According to ωB97X-D3(BJ), gaseous Se(OH)(OiPr)⁻ (doublet, anion of: hydroxo(isopropoxo)selenium) has a shortest distance from the central selenium atom to a ligand oxygen atom of 1.984 Å, a maximum Se–O distance (central atom to ligand) of 2.018 Å and an angle between two Se–O bonds of 162 deg.
At the rev-vdW-DF2 level, CH3CH* → CH3C* + H* on Ni(111) (remark: not checked against measurements) shows a reaction energy at infinite separation of the adsorbed species of -0.63 eV.
According to optB88-vdW//rev-vdW-DF2, HI adsorbed on Sc/Si-terminated ScSi(010) (axes c < a < b) (remark: the same calculation in rev-vdW-DF2 missed its lab check on binding energies) has a G_ads (harmonic), 10 Pa, 200 °C of 0.33 eV, a G_ads (harmonic), 10 Pa, 300 °C of 0.55 eV and a G_ads (harmonic), 10 Pa, 400 °C of 0.76 eV.
According to r²SCAN+rVV10//rev-vdW-DF2, the reaction AlBrCl* → AlBr* + Cl* on Al-terminated Al3Ti(110) (remark: the same calculation in rev-vdW-DF2 missed its lab check) has a transition-state energy relative to the adsorbed reactant of 0.42 eV.
According to PBE0-D3(BJ), the gas-phase reaction GeF2Cl2 → GeF2Cl + Cl has a R(Ge-Cl_LG) in the reactant, LG = leaving group of 2.093 Å, a summed Wiberg-Mayer bond order to the departing ligand of 0.95, a relaxed force constant (1/compliance constant) of the scissile bond of 302 N/m, an atoms-in-molecules (AIM) charge on the leaving ligand in the reactant of -0.49 e and a non-ZPE-corrected dissociation energy to fragments in their unrelaxed geometries of 387 kJ/mol.
According to RPBE//r²SCAN+rVV10, the reaction O-H* + Hf(NMe2)4 → O-Hf(NMe2)3* + HNMe2 (first ligand exchange) on GaN(0001), with OH on three in four of the top Ga atoms and H2O on the rest (surface supercell of 1.05 nm²) (remark: r2SCAN+rVV10 missed its lab check on barriers; a barrierless path may exist; a lower path may exist; includes a rearrangement after desorption; the polar slab has an unscreened field) has a ΔE‡_overall, largest rise from any state to a subsequent one, desorption step included of 1.96 eV.
At the PBE0-D3(BJ)/SMD//B3LYP-D4 with 12 explicit outer waters level, the aqueous-phase conversion of [La(H2O)9]³⁺ to [La(C6H4O2)(H2O)6]⁺ by uptake of C6H4O2²⁻ and loss of 3 H2O (ligand, in any protonation state: catecholate) (remark: the same calculation in ωB97M-V/SMD missed its lab check; the method's mean absolute error on like measurements is 2.2 log units) shows a log10 of the complex formation constant at 25 °C of 14.4.
At the HSE06 on r²SCAN geometries level, an O atom (bonded to 2 In and 1 Zn; 3.04 Å from the defect) at an O vacancy (charge 0; the missing O was bonded to 1 Ga and 3 Zn; nearest metals Zn at 1.5 Å, Zn at 1.6 Å, Zn at 1.6 Å, Ga at 2.7 Å and In at 3.5 Å) in amorphous multicomponent oxide with In, Ga and Zn cations in a mole ratio of 1:2:1 (remark: such values missed their lab check; a learned potential made the glass) shows a C_Q(¹⁷O) of 6.32 MHz.
According to transition-state theory on r²SCAN+rVV10, the reaction MoCl5 → MoCl4* + Cl* at a full inhibitor layer of hexanethiol (bound by HexSH + OH* → C6H13S* + H2O; 4.5 per nm²) on amorphous Al2O3 with 7.2×10¹⁴ OH/cm² (surface cell area 1.11 nm², p = 10 Pa) (remark: not checked against measurements; a higher saddle may lie on the way; a surface atom is drawn up, over an unknown barrier; an unconfirmed saddle; one patch of a glass that a learned potential made; the slab has a lower form; with estimated vibrations) has a log10 A (s⁻¹), reaction from the adsorbed state, 400 °C of 10.3 and a log10(k/s⁻¹) from the adsorbed state at 400 °C of -1.3.
According to optB88-vdW//r²SCAN+rVV10, the reaction [CO2]H* + RuO4 → [CO2]ORuO2(OH)* at a full inhibitor layer of HCOOH (bound by HCOOH + OH* → CHO2* + H2O; 4.1 per nm²) on amorphous SiO2 with 4.1 OH per nm² (1.45 nm² cell) (remark: not checked against measurements; an unconfirmed saddle; one patch of a glass that a learned potential made; the slab has a lower form) has a saddle-point energy relative to the isolated reactants of 0.13 eV and a reaction barrier from the adsorbed state of 0.88 eV.
According to RPBE on r²SCAN geometries, Mg migration by the interstitial mechanism in TiSi2 (Fddd) (axes a < b < c) (remark: not checked against measurements; a lower, disordered structure isn't counted) has a migration energy along [101] of 0.50 eV, an E_m (3D) of 0.92 eV, a dissolution energy of Mg at the rate-limiting saddle point (reference: bulk magnesium) of 4.19 eV, a true interstitial energy above the ground-state configuration on a host lattice site of 0.44 eV and a migration barrier for purely interstitial diffusion, without occupying a host lattice site of 0.86 eV.
At the B2GP-PLYP-D3(BJ)//ωB97X-D3(BJ) level, the gas-phase dissociative ionization e⁻ + PH(iPr) → PH + iPr⁺ + 2 e⁻ (remark: not checked against measurements) shows a minimum energy thermochemically required for the reaction at 0 K of 9.93 eV.
At the hybrid DFT (HSE06) level, a Si dangling bond (backed by two Si and one O) with added NH2 near the interface of HfO2 on Si(001) (interface 1 (HfO2 on the upper Si(001) face), 0.5 Å into the Si) (remark: one site in one model; shallow levels aren't counted; a lower structure may be missing) shows a single stable charge state over the full range of E_F in the Si gap of 0.00 e.
At the RPBE level, an interstitial H solute at the [001] Σ5 (210) symmetric tilt grain boundary in L1₂-structured Al3Sc (1 solute atom per 1.12 nm²) (remark: not checked against measurements) shows a Rice-Wang strengthening energy per solute atom (positive = strengthening, negative = embrittling), solute left at its as-cleaved site of -0.53 eV.
According to transition-state theory on rev-vdW-DF2//r²SCAN+rVV10 (no better than guessing on published processes), the initial uptake of SiH4 with no inhibitor on bare Si(100), with buckled dimers (p(2×2)) versus amorphous Si2N2O with 1.7 NH2, 3.4 OH and 3.4 NH per nm² (precursor at 10 Pa) (remark: this method missed its lab check on sticking probabilities; first steps on ideal surfaces, not a film's selectivity; one patch of a glass that a learned potential made; the slab has a lower form; this approach missed its lab check on selectivity) has a log10 of the ratio of the uptake rate on bare Si to that on Si2N2O at 400 °C of 8.3 and a log10 of the ratio of the uptake rate on bare Si to that on Si2N2O at 500 °C of 6.9.
At the PBE0-D3(BJ)//ωB97X-D3(BJ) level, dissociative ionization of gaseous MgO by electron impact to form Mg⁺ + O + 2 e⁻ (remark: not checked against measurements) shows a minimum energy thermochemically required for the reaction at 0 K of 9.86 eV.